According to PET-MAD-S 1.6 (machine-learned potential), a two-dimensional crystal of SbCl3 has a lowest q = 0 optical phonon frequency ν_opt (minus sign if imaginary) of -130.7 cm-1. According to MACE-MPA-0 (machine-learned potential), CuAu-type Ga0.5In0.5P (external pressure of 1.5 GPa) has a lowest q = 0 optical phonon frequency ν_opt (minus sign if imaginary) of 77.76 cm-1. At the DFT (PBEsol) level, monoclinic ordered In0.75Ga0.25Sb (Cm) shows a lowest q = 0 optical phonon frequency ν_opt (minus sign if imaginary) of 31.82 cm-1. According to DFT (r2SCAN), trigonal TiTaC (P3m1) has a lowest q = 0 optical phonon frequency ν_opt (minus sign if imaginary) of 157.1 cm-1. At the r2SCAN+rVV10 level, GaAlPSb (Pmm2) shows a lowest q = 0 optical phonon frequency ν_opt (minus sign if imaginary) of 57.96 cm-1. According to DFT-LDA, hexagonal GaP ((10-10) biaxial strain, ε = -1%) has a lowest q = 0 optical phonon frequency ν_opt (minus sign if imaginary) of 69.90 cm-1. At the SevenNet-0 (machine-learned potential) level, Hf2GeSiO8 (C2/m) shows a lowest q = 0 optical phonon frequency ν_opt (minus sign if imaginary) of 76.15 cm-1. At the DFT (PBE) level, orthorhombic ZnSiO3 (Pmn2_1) shows a lowest q = 0 optical phonon frequency ν_opt (minus sign if imaginary) of -58.83 cm-1. According to SevenNet-l3i5+D3(BJ) (machine-learned potential), rhombohedral YAl3O6 (R3) has a lowest q = 0 optical phonon frequency ν_opt (minus sign if imaginary) of 171.6 cm-1. At the PET-OMat-S (machine-learned potential) level, Zn2HgTe3 (I-4m2) shows a lowest q = 0 optical phonon frequency ν_opt (minus sign if imaginary) of 30.16 cm-1. At the PET-OMat-S (machine-learned potential) level, monoclinic HfZr3Si3Ge (Pm) shows a lowest q = 0 optical phonon frequency ν_opt (minus sign if imaginary) of 112.7 cm-1. According to PET-OMat-S (machine-learned potential), rhombohedral PbCdSSe (R3m) (external pressure of 4 GPa) has a lowest q = 0 optical phonon frequency ν_opt (minus sign if imaginary) of 68.82 cm-1. According to DFT (PBEsol), Cu2SnGeO6 (R3) has a lowest q = 0 optical phonon frequency ν_opt (minus sign if imaginary) of 127.2 cm-1. At the MACE-MPA-0 (machine-learned potential) level, monoclinic Ba2Sn2Se3Te3 (Cm) (remark: doubtful: it relaxed to a cell whose proportions differ from the given one's by over 8%) shows a lowest q = 0 optical phonon frequency ν_opt (minus sign if imaginary) of -45.78 cm-1. At the revPBE+D3(BJ) level, trigonal Al3As2Sb (P3m1) shows a lowest q = 0 optical phonon frequency ν_opt (minus sign if imaginary) of 51.08 cm-1. At the PET-OMAD-S (machine-learned potential) level, trigonal InY3Al2N6 (P3m1) shows a lowest q = 0 optical phonon frequency ν_opt (minus sign if imaginary) of 29.91 cm-1. According to SevenNet-l3i5+D3(BJ) (machine-learned potential), trigonal LaYO3 (P3m1) has a lowest q = 0 optical phonon frequency ν_opt (minus sign if imaginary) of 113.1 cm-1. At the MACE-MPA-0 (machine-learned potential) level, rhombohedral NaInS2 (R-3m) (constrained to the NaBiS2 lattice) shows a lowest q = 0 optical phonon frequency ν_opt (minus sign if imaginary) of 86.88 cm-1. At the DFT (r2SCAN) level, WC-type TaN shows a lowest q = 0 optical phonon frequency ν_opt (minus sign if imaginary) of 529.9 cm-1. At the PET-MAD-S 1.6 (machine-learned potential) level, Au3Ag3Sb2 (Pmm2) (remark: doubtful: it relaxed to a cell whose proportions differ from the given one's by over 8%) shows a lowest q = 0 optical phonon frequency ν_opt (minus sign if imaginary) of -62.21 cm-1. At the MACE-MPA-0 (machine-learned potential) level, rhombohedral Ca2TiGeO6 (R3) shows a lowest q = 0 optical phonon frequency ν_opt (minus sign if imaginary) of 163.7 cm-1. According to MACE-MPA-0 (machine-learned potential), Cr3Ga (Pm-3n) has a lowest q = 0 optical phonon frequency ν_opt (minus sign if imaginary) of 143.9 cm-1. At the PET-OMAD-S (machine-learned potential) level, cubic Sn2SbIn (Fm-3m) shows a lowest q = 0 optical phonon frequency ν_opt (minus sign if imaginary) of 74.25 cm-1. According to DFT (PBEsol), columbite TiO2 has a lowest q = 0 optical phonon frequency ν_opt (minus sign if imaginary) of 147.2 cm-1, a relative permittivity εr (electronic contribution, averaged over directions) of 7.510 and an orientationally averaged refractive index in the long-wavelength limit of 2.740. Experiment gives TiO2 (phase not stated) a refractive index of 2.9 (at 488 nm, 298 K). Experiment gives TiO2 (rutile, P42/mnm) an electronic permittivity of 7.37 (weighted mean over directions). According to SevenNet-0 (machine-learned potential), tetragonal Si3C (P-4m2) (remark: doubtful: it relaxed to a cell whose proportions differ from the given one's by over 8%) has a lowest q = 0 optical phonon frequency ν_opt (minus sign if imaginary) of 222.4 cm-1. According to RPBE, trigonal Cd3BeS2Se2 (P3m1) (remark: doubtful) has a lowest q = 0 optical phonon frequency ν_opt (minus sign if imaginary) of 31.91 cm-1. At the PET-OMat-S (machine-learned potential) level, orthorhombic CuAuBrI (Pmm2) shows a lowest q = 0 optical phonon frequency ν_opt (minus sign if imaginary) of -31.36 cm-1. According to PET-OMat-S (machine-learned potential), TiCr4C5 (R-3m) has a lowest q = 0 optical phonon frequency ν_opt (minus sign if imaginary) of 90.92 cm-1. According to PET-OMat-S (machine-learned potential), hexagonal TiMoN2 (P-6m2) has a lowest q = 0 optical phonon frequency ν_opt (minus sign if imaginary) of 205.8 cm-1. According to SevenNet-0 (machine-learned potential), trigonal GaAlAsSb (P3m1) has a lowest q = 0 optical phonon frequency ν_opt (minus sign if imaginary) of 62.67 cm-1. At the DFT (PBEsol) level, tetragonal InAlPSb (P-4m2) shows a lowest q = 0 optical phonon frequency ν_opt (minus sign if imaginary) of 46.34 cm-1. According to DFT-LDA, rhombohedral ScBN2 (R-3m) has a lowest q = 0 optical phonon frequency ν_opt (minus sign if imaginary) of -518.9 cm-1.